With r2SCAN meta-GGA, we obtain for ScHfRuCu in P4mm, No. 99 a reflectivity at 450 nm of 44 %, a reflectivity at 550 nm of 47 %, a reflectivity at 633 nm of 50 % and a reflectivity at 650 nm of 51 %.
With r2SCAN+rVV10, we obtain for La2YInN in P4/mmm, No. 123 an average interband ε₂ between 800 and 2500 nm of 19.
Calculations on InHf2Te4 in P2/m, No. 10 with r2SCAN+rVV10 yield a volume-normalized absorption cross section of a small nanosphere in water (400–700 nm) of 14 μm²/μm³ and a volume-normalized absorption cross section of a small nanosphere in water (700–1350 nm) of 4.3 μm²/μm³.
Calculations on CsTiSn2Cl8 in P-1, No. 2 with r2SCAN+U+rVV10 yield an effective electron mass along a direction 18° from [010] of 4.7 m_0, a m_e* at 5° from [101] of 18 m_0 and a m_e* at 24° from [11−1] of 25 m_0.
With r2SCAN meta-GGA, we obtain for Sc8C3NSe3 in R-3m an electronic density of states at the Fermi level N(E_F) of 0.34 per eV per atom.
Calculations on La6PdTe5 in C2/m with r2SCAN+rVV10 yield an electron occupation of the 5s subshell per tellurium atom of 1.6, an E_F-referenced center of mass of the occupied Te 5s partial DOS of -12.03 eV, an electron occupation of the 5p subshell per tellurium atom of 4.4 and an E_F-referenced center of mass of the occupied Te 5p partial DOS of -3.78 eV.
With r2SCAN meta-GGA, we obtain for Ti3N2S in P63/mmc, No. 194 a ρ × λ (worst axis) of 21.5 ×10⁻¹⁶ Ω m².
With r2SCAN meta-GGA, we obtain for KYb2F7 in Cmmm, No. 65 a cohesive energy of 5.01 eV/atom, a ρ_calc of 5.29 g/cm^3 and a formation energy E_f calculated with spin–orbit coupling (SOC) of -3.934 eV/atom.